{"compound": "Eu₂Cs₃Cl₉", "space_group": "P-3m1, No. 164", "method": "r²SCAN+rVV10 shifted to the HSE06 gap", "refractive index in the long-wavelength limit": 1.74, "ion-clamped dielectric constant": 3.02, "n at 589 nm": 1.84, "long-wavelength birefringence": 0.002, "birefringence Δn at 589 nm": 0.004, "photon energy at which the direct absorption coefficient reaches 1 μm⁻¹ [eV]": 2.32}
{"compound": "C₁₀H₁₃BrO₄S", "space_group": "P-1, No. 2", "method": "r²SCAN+rVV10 shifted to the HSE06 gap", "refractive index in the long-wavelength limit": 1.70, "ion-clamped dielectric constant": 2.90, "n at 589 nm": 1.73, "long-wavelength birefringence": 0.094, "birefringence Δn at 589 nm": 0.110, "Abbe number": 39}
{"compound": "LiNa₃F₄", "space_group": "Cmmm, No. 65", "method": "r²SCAN shifted to the HSE06 gap", "refractive index in the long-wavelength limit": 1.34, "ion-clamped dielectric constant": 1.79, "n at 589 nm": 1.34, "long-wavelength birefringence": 0.000, "birefringence Δn at 589 nm": 0.000, "Abbe number": 110}
{"compound": "wurtz-stannite copper zinc silicon sulfide", "method": "r²SCAN shifted to the HSE06 gap", "refractive index in the long-wavelength limit": 2.49, "ion-clamped dielectric constant": 6.21, "n at 589 nm": 2.62, "long-wavelength birefringence": 0.074, "birefringence Δn at 589 nm": 0.091, "photon energy at which the direct absorption coefficient reaches 1 μm⁻¹ [eV]": 2.94}
{"compound": "C₈H₁₀Br₂N₆O₂Zn", "space_group": "P-1, No. 2", "method": "r²SCAN+rVV10 shifted to the HSE06 gap", "refractive index in the long-wavelength limit": 1.79, "ion-clamped dielectric constant": 3.21, "n at 589 nm": 1.84, "long-wavelength birefringence": 0.236, "birefringence Δn at 589 nm": 0.262, "Abbe number": 24}
{"compound": "NbNa₃F₈", "space_group": "C2/c, No. 15", "method": "r²SCAN shifted to the HSE06 gap", "refractive index in the long-wavelength limit": 1.50, "ion-clamped dielectric constant": 2.25, "n at 589 nm": 1.51, "long-wavelength birefringence": 0.033, "birefringence Δn at 589 nm": 0.034, "Abbe number": 62}
{"compound": "HfSrK₂Te₄", "space_group": "P2/m, No. 10", "method": "r²SCAN+rVV10 shifted to the HSE06 gap", "refractive index in the long-wavelength limit": 2.63, "ion-clamped dielectric constant": 6.92, "n at 589 nm": 3.08, "long-wavelength birefringence": 0.331, "birefringence Δn at 589 nm": 0.571, "photon energy at which the direct absorption coefficient reaches 1 μm⁻¹ [eV]": 1.13}
{"compound": "zinc telluride (ZnTe)", "space_group": "P-3m1, No. 164", "method": "r²SCAN+rVV10 shifted to the HSE06 gap", "refractive index in the long-wavelength limit": 2.76, "ion-clamped dielectric constant": 7.59, "n at 589 nm": 3.03, "long-wavelength birefringence": 0.088, "birefringence Δn at 589 nm": 0.176, "photon energy at which the direct absorption coefficient reaches 1 μm⁻¹ [eV]": 2.67, "observed": "ZnTe (F-43m): electronic permittivity = 7.3 (optical dielectric constant); ZnTe (zincblende, F-43m): refractive index = 2.72 (at 2870 nm)"}
{"compound": "BaZrP₂O₈", "space_group": "P-3m1, No. 164", "method": "r²SCAN shifted to the HSE06 gap", "refractive index in the long-wavelength limit": 1.68, "ion-clamped dielectric constant": 2.82, "n at 589 nm": 1.70, "long-wavelength birefringence": 0.029, "birefringence Δn at 589 nm": 0.029, "Abbe number": 50}
{"compound": "Ge2S5", "space_group": "P-1", "method": "r²SCAN+rVV10 shifted to the HSE06 gap", "refractive index in the long-wavelength limit": 2.31, "ion-clamped dielectric constant": 5.32, "n at 589 nm": 2.43, "long-wavelength birefringence": 0.159, "birefringence Δn at 589 nm": 0.195, "Abbe number": 14}
{"compound": "Ba2CdIrO6", "space_group": "Fm-3m", "method": "r²SCAN shifted to the HSE06 gap", "refractive index in the long-wavelength limit": 2.38, "ion-clamped dielectric constant": 5.67, "n at 589 nm": 2.72, "photon energy at which the direct absorption coefficient reaches 1 μm⁻¹ [eV]": 2.31, "calculated energy difference ΔE (absorption onset minus band gap) [eV]": 0.27, "photon energy at which the direct absorption coefficient reaches 10 μm⁻¹ [eV]": 2.47}
{"compound": "Ca₂O₂Cl₂", "space_group": "C2/m, No. 12", "method": "r²SCAN+rVV10 shifted to the HSE06 gap", "refractive index in the long-wavelength limit": 1.69, "ion-clamped dielectric constant": 2.84, "n at 589 nm": 1.70, "long-wavelength birefringence": 0.110, "birefringence Δn at 589 nm": 0.114, "Abbe number": 56}
{"compound": "AmGa₄La₃O₁₂", "space_group": "Pm, No. 6", "method": "r²SCAN shifted to the HSE06 gap", "refractive index in the long-wavelength limit": 1.98, "ion-clamped dielectric constant": 3.92, "n at 589 nm": 2.01, "long-wavelength birefringence": 0.022, "birefringence Δn at 589 nm": 0.027, "Abbe number": 50}
{"compound": "potassium alanate (KAlH₄)", "space_group": "I4₁/a, No. 88", "method": "r²SCAN shifted to the HSE06 gap", "refractive index in the long-wavelength limit": 1.60, "ion-clamped dielectric constant": 2.57, "n at 589 nm": 1.63, "long-wavelength birefringence": 0.002, "birefringence Δn at 589 nm": 0.002, "Abbe number": 31}
{"compound": "VMoTe4", "space_group": "P-6m2", "method": "r²SCAN+rVV10 shifted to the HSE06 gap", "refractive index in the long-wavelength limit": 4.02, "ion-clamped dielectric constant": 16.2, "n at 589 nm": 4.38, "long-wavelength birefringence": 0.858, "birefringence Δn at 589 nm": 1.171, "photon energy at which the direct absorption coefficient reaches 1 μm⁻¹ [eV]": 0.88}
{"compound": "ReK₂RbCs₂O₆", "space_group": "C2/m, No. 12", "method": "r²SCAN shifted to the HSE06 gap", "refractive index in the long-wavelength limit": 1.96, "ion-clamped dielectric constant": 3.84, "n at 589 nm": 2.04, "long-wavelength birefringence": 0.052, "birefringence Δn at 589 nm": 0.066, "Abbe number": 16}